[HSE06 on r2SCAN geometries] In-Ga-Zn oxide (amorphous, 3:2:1 metal atomic ratio), In atom (bonded to 5 O; 3.59 Å from the defect) at an O vacancy (charge 0; the missing O was bonded to 1 In, 1 Ga and 2 Zn; nearest metals In at 1.7 Å, Zn at 1.9 Å, Zn at 2.2 Å, Ga at 2.6 Å and In at 3.6 Å) (remark: such values missed their lab check, which had only other elements; a learned potential made the glass; includes a lasting rearrangement of the glass): quadrupole coupling C_Q of ¹¹⁵In = -197 MHz
[HSE06 on r2SCAN geometries] amorphous InGaO_x (In/Ga = 2/1), In atom (bonded to 6 O; 3.99 Å from the defect) at an O vacancy (charge 0; the missing O was bonded to 3 In and 1 Ga; nearest metals In at 2.0 Å, In at 2.1 Å, In at 2.1 Å, Ga at 2.3 Å and Ga at 4.0 Å) (remark: such values missed their lab check, which had only other elements; a learned potential made the glass; it may ionize in a larger cell): quadrupole coupling C_Q of ¹¹⁵In = 211 MHz
[HSE06 on r2SCAN geometries] amorphous InZnO_x (In/Zn = 5/1), In atom (bonded to 5 O; to 6 O without the defect; 2.73 Å from the defect) at interstitial H (charge +1; as a hydroxyl; nearest metals In at 2.6 Å, In at 2.7 Å, In at 2.8 Å, In at 2.9 Å and In at 3.0 Å) (remark: such values missed their lab check, which had only other elements; a learned potential made the glass): quadrupole coupling C_Q of ¹¹⁵In = -175 MHz
[HSE06 on r2SCAN geometries] amorphous In-Ga-Zn oxide (In:Ga:Zn = 3:1:1), In atom (bonded to 5 O; to 6 O without the defect; 2.58 Å from the defect) at an O vacancy holding one H (charge -1; as H on metal; the missing O was bonded to 4 In; nearest metals In at 2.2 Å, In at 2.3 Å, In at 2.5 Å, In at 2.6 Å and Ga at 3.5 Å) (remark: such values missed their lab check, which had only other elements; a learned potential made the glass; it may ionize in a larger cell; metals trap two of the electrons, and in HSE06 such forms are almost never as stable as charge +1): quadrupole coupling C_Q of ¹¹⁵In = -192 MHz
[LAK on r2SCAN geometries] amorphous In2O3 (a-In2O3), In atom (bonded to 6 O; 2.73 Å from the defect) (the lower in coupling of 2 such) at interstitial H (charge -1; as a hydroxyl; nearest metals In at 2.6 Å, In at 2.7 Å, In at 2.7 Å, In at 2.7 Å and In at 2.9 Å) (remark: such values missed their lab check, which had only other elements; a learned potential made the glass; it may ionize in a larger cell; metals trap two of the electrons, and in HSE06 such forms are almost never as stable as charge +1): quadrupole coupling C_Q of ¹¹⁵In = 130 MHz
[r²SCAN] In-Ga-Zn oxide (amorphous, 2:1:1 metal atomic ratio), In atom (with a share of the trapped electrons; neighbours O at 2.18, 2.22, 2.24 and 2.34 Å; nearest metal In at 2.88 Å; 2.0 Å from the defect) at an O vacancy holding one H (charge -1; as H on metal; the missing O was bonded to 3 In and 1 Zn; nearest metals Zn at 1.7 Å, In at 1.9 Å, In at 2.0 Å, In at 2.4 Å and Ga at 3.7 Å) (remark: such values missed their lab check, which had only other elements; a learned potential made the glass; it may ionize in a larger cell; metals trap two of the electrons, and in HSE06 such forms are almost never as stable as charge +1): quadrupole coupling C_Q of ¹¹⁵In = -185 MHz, field-gradient asymmetry η = 0.45
[LAK on r2SCAN geometries] amorphous InZnO_x (In/Zn = 2/1), In atom (bonded to 5 O; 3.02 Å from the defect) at interstitial H (charge -1; as H on metal; nearest metals Zn at 1.7 Å, In at 2.1 Å, In at 2.2 Å, In at 3.0 Å and In at 3.0 Å) (remark: such values missed their lab check, which had only other elements; a learned potential made the glass; usually not the lowest form at this charge): quadrupole coupling C_Q of ¹¹⁵In = 109 MHz
[r2SCAN with semicore states] amorphous In-Ga-Zn oxide (In:Ga:Zn = 4:1:1), In atom (bonded to 6 O at 2.14 to 2.48 Å), defect-free, quenched sample 7 (remark: such values missed their lab check, which had only other elements; a learned potential made the glass): quadrupole coupling C_Q of ¹¹⁵In = 208 MHz
[r²SCAN] amorphous InGaO_x (In/Ga = 1/2), In atom (bonded to 5 O; to 6 O without the defect; 2.30 Å from the defect) at an O vacancy (charge +2; the missing O was bonded to 2 In and 1 Ga; nearest metals In at 2.2 Å, In at 2.3 Å, Ga at 2.8 Å, Ga at 3.3 Å and Ga at 3.5 Å) (remark: such values missed their lab check, which had only other elements; a learned potential made the glass; includes a lasting rearrangement of the glass): quadrupole coupling C_Q of ¹¹⁵In = 252 MHz, field-gradient asymmetry η = 0.81
[r2SCAN with semicore states] amorphous InGaO_x (In/Ga = 3/1), In atom (bonded to 5 O at 2.05 to 2.18 Å), pristine structure from quench run 5 (remark: such values missed their lab check, which had only other elements; a learned potential made the glass; the sign means little, as η is near 1): quadrupole coupling C_Q of ¹¹⁵In = 130 MHz
[r2SCAN with semicore states] amorphous InZnO_x (In/Zn = 1/2), In atom (bonded to 6 O at 2.09 to 2.36 Å), pristine structure from quench run 5 (remark: such values missed their lab check, which had only other elements; a learned potential made the glass; the sign means little, as η is near 1): quadrupole coupling C_Q of ¹¹⁵In = 259 MHz
[LAK on r2SCAN geometries] In-Ga-Zn oxide (amorphous, 10:1:1 metal atomic ratio), In atom (bonded to 4 O; to 5 O without the defect; 2.69 Å from the defect) at an O vacancy holding one H (charge +1; as H on metal; the missing O was bonded to 2 In and 1 Ga; nearest metals Ga at 2.0 Å, In at 2.3 Å, In at 2.7 Å, Zn at 3.7 Å and Ga at 3.8 Å) (remark: such values missed their lab check, which had only other elements; a learned potential made the glass): quadrupole coupling C_Q of ¹¹⁵In = -300 MHz
[HSE06 on r2SCAN geometries] amorphous InGaZnO4 (cooled at 270 K/ps), In atom (bonded to 6 O; 3.33 Å from the defect) at an O vacancy with one H 4.6 Å away (charge +1; as H on metal; the missing O was bonded to 1 In and 3 Zn; the metals nearest to the vacant site are Zn at 1.9 Å, Zn at 2.3 Å, In at 2.6 Å, Zn at 2.9 Å and Ga at 3.2 Å) (remark: such values missed their lab check, which had only other elements; a learned potential made the glass; includes a lasting rearrangement of the glass): quadrupole coupling C_Q of ¹¹⁵In = 290 MHz
[r2SCAN with semicore states] In-Ga-Zn oxide (amorphous, 5:1:3 metal atomic ratio), In atom (bonded to 5 O at 2.09 to 2.21 Å), pristine structure from quench run 5 (remark: such values missed their lab check, which had only other elements; a learned potential made the glass): quadrupole coupling C_Q of ¹¹⁵In = 250 MHz
[LAK on r2SCAN geometries] In-Ga-Zn oxide (amorphous, 5:1:6 metal atomic ratio), In atom (bonded to 6 O; 2.72 Å from the defect) at interstitial H (charge +1; as a hydroxyl; nearest metals Zn at 2.4 Å, In at 2.5 Å, In at 2.6 Å, In at 2.7 Å and In at 3.0 Å) (remark: such values missed their lab check, which had only other elements; a learned potential made the glass; the structure isn't a minimum in HSE06; the sign means little, as η is near 1): quadrupole coupling C_Q of ¹¹⁵In = -58 MHz
[LAK on r2SCAN geometries] amorphous InZnO_x (In/Zn = 1/3), In atom (bonded to 5 O at 2.09 to 2.28 Å), pristine structure from quench run 5 (remark: such values missed their lab check, which had only other elements; a learned potential made the glass): quadrupole coupling C_Q of ¹¹⁵In = 165 MHz
[LAK on r2SCAN geometries] In-Ga-Zn oxide (amorphous, 1:4:1 metal atomic ratio), In atom (bonded to 6 O; 2.78 Å from the defect) at interstitial H (charge +1; as a hydroxyl; nearest metals Ga at 2.4 Å, In at 2.8 Å, Ga at 2.8 Å, Ga at 3.0 Å and In at 3.1 Å) (remark: such values missed their lab check, which had only other elements; a learned potential made the glass): quadrupole coupling C_Q of ¹¹⁵In = 220 MHz